hexagonal Br1 In2 Sb1 (No. 187), at 2 GPa; PBE+D3(BJ); density 6.765 g/cm³; mean distance to the nearest neighbour 2.969 Å; shortest distance from Sb to its first shell of neighbours 3.069 Å; longest distance from Sb to its first shell of neighbours 3.069 Å; change in volume -35.13 %
Y4InN5 (R-3m); r2SCAN; density 6.302 g/cm³; mean distance to the nearest neighbour 2.418 Å; lattice constant a 3.447 Å; lattice constant c 41.53 Å; mean distance from the Y site to its 6 nearest neighbours 2.433 Å
pyrochlore cadmium pyroantimonate; PBEsol; density 6.993 g/cm³; mean distance to the nearest neighbour 2.053 Å; lattice constant a 10.33 Å; mean distance from the Sb site to its 6 nearest neighbours 1.984 Å; vs measured: a = 10.18 Å (cubic, romeite type)
MgSnGe2Sb4 (Cm); r2SCAN; density 6.040 g/cm³; mean distance to the nearest neighbour 2.838 Å; lattice constant a 11.40 Å; lattice constant b 6.354 Å; lattice constant c 8.091 Å; β of the conventional cell 133.3 °
tetragonal Hf1 Mn1 O6 Sr2 (No. 87); PBEsol; density 6.880 g/cm³; mean distance to the nearest neighbour 2.059 Å; lattice constant a 5.549 Å; lattice constant c 7.912 Å; shortest distance from Mn to another atom 1.897 Å
rhombohedral Nb1 P1 Sc1 Se2 (No. 160); PBE+D3(BJ); density 5.486 g/cm³; mean distance to the nearest neighbour 2.572 Å; lattice constant a 3.568 Å; lattice constant c 26.92 Å; mean distance from the Se site to its 3 nearest neighbours 2.615 Å
Pb2HfTiO6 (P4/mmm); PBEsol; density 9.409 g/cm³; mean distance to the nearest neighbour 2.137 Å; lattice constant a 4.035 Å; lattice constant c 7.985 Å; mean distance from the Ti site to its 6 nearest neighbours 1.982 Å
FeNi3 (Pmmm); PBEsol; density 9.102 g/cm³; mean distance to the nearest neighbour 2.447 Å; lattice constant a 2.453 Å; lattice constant b 3.496 Å; lattice constant c 4.934 Å; mean distance from the Ni site to its 12 nearest neighbours 2.463 Å
hexagonal ordered Ge₀.₅Si₀.₅N (No. 187); rev-vdW-DF2; density 4.505 g/cm³; mean distance to the nearest neighbour 1.834 Å; lattice constant a 3.176 Å; lattice constant c 5.432 Å; mean distance from the Ge site to its 3 nearest neighbours 1.834 Å
InGa (R-3m); PBEsol; density 6.955 g/cm³
rhombohedral O6 Pb2 Pd1 Zn1 (No. 146); PBE; density 8.502 g/cm³; mean distance to the nearest neighbour 2.093 Å; lattice constant a 5.614 Å; lattice constant c 14.64 Å; mean distance from the Pd site to its 6 nearest neighbours 2.051 Å
PbAl2ZrO6 (I-42m); PBE; density 6.994 g/cm³; mean distance to the nearest neighbour 2.013 Å; lattice constant a 5.287 Å; lattice constant c 7.617 Å; mean distance from the Pb site to its 20 nearest neighbours 2.921 Å
trigonal Ag5 Al5 Cu2 (No. 156); rev-vdW-DF2; density 7.016 g/cm³; mean distance to the nearest neighbour 2.729 Å; lattice constant a 2.860 Å; lattice constant c 26.77 Å; mean distance from the Al site to its first shell of neighbours 2.810 Å
cubic Cs1 Li2 Sb1 (No. 225); r2SCAN; density 3.918 g/cm³; mean distance to the nearest neighbour 3.331 Å; lattice constant a 7.693 Å; mean distance from the Cs site to its 8 nearest neighbours 3.331 Å
trigonal C3 Ge3 Si5 Zr1 (No. 156); PBEsol; density 4.128 g/cm³; mean distance to the nearest neighbour 2.081 Å; lattice constant a 3.517 Å; lattice constant c 18.24 Å; mean distance from the Zr site to its 3 nearest neighbours 2.138 Å
tetragonal Mg2 Mn1 S3 (No. 119); PBEsol; density 2.565 g/cm³; mean distance to the nearest neighbour 2.396 Å; lattice constant a 3.934 Å; lattice constant c 16.71 Å; mean distance from the Mg site to its 4 nearest neighbours 2.440 Å